[OFR2] monoclinic ordered Ta₂CSe₀.₅S₁.₅ (Pm) (remark: doubtful: it includes the strain energy of another functional's geometry): Ta₂CS₂–Ta₂CSe₂ mixing energy (R3̄m endmembers as reference) = 0.607 meV atom⁻¹